DFT results

* Sr$_{8}$RhAu$_{2}$In (space group #10): r2SCAN meta-GGA heat of formation -0.39 eV atom⁻¹